DFT results

[DFT (PBE)] hafnium zirconate in Cmmm: structural energy difference relative to the Pban form = -11.37 meV atom⁻¹